Calculated properties

loss of Br⁻ from BHBr on gas-phase electron attachment to leave neutral BH | CCSD(T)//ωB97X-D3(BJ) (remark: not checked against measurements) | thermochemical threshold at 0 K 0.23 eV
process CH2FCN(g) + e⁻ → CH2CN(g) + F⁺(g) + 2e⁻, parent molecule: fluoroacetonitrile | B2GP-PLYP-D3(BJ)//ωB97X-D3(BJ) (remark: this method's mean absolute error is over its lab check's limit) | thermochemical threshold at 0 K 21.52 eV